First-principles data

a-InGaZnO₄ obtained at a quenching rate of 3 K ps⁻¹, O atom (bonded to 2 In and 1 Ga; 3.90 Å from the defect) at an O vacancy (charge 0; the missing O was bonded to 2 Ga and 1 Zn; nearest metals Zn at 1.4 Å, Ga at 1.6 Å, Ga at 2.6 Å, Ga at 3.2 Å and Zn at 3.5 Å) / r2SCAN (remark: not checked against measurements; a learned potential made the glass; with the core hole its sign may differ) / initial-state contribution to the O 1s binding energy shift from the average over O atoms in the defect-free film: -0.66 eV / initial-state O 1s core-level shift (CLS) from the same atom's binding energy in the pristine structure: -0.01 eV
amorphous-phase In₂O₃, O atom (bonded to 4 In; 3.79 Å from the defect) (the lower in shift of 2 such) at an O vacancy holding two H (charge 0; as two H on metals; the missing O was bonded to 4 In; nearest metals In at 2.0 Å, In at 2.2 Å, In at 2.3 Å, In at 2.6 Å and In at 3.7 Å) / r2SCAN (remark: not checked against measurements; a learned potential made the glass; with the core hole its sign may differ) / initial-state contribution to the O 1s binding energy shift from the average over O atoms in the defect-free film: 0.16 eV / initial-state O 1s core-level shift (CLS) from the same atom's binding energy in the pristine structure: 0.03 eV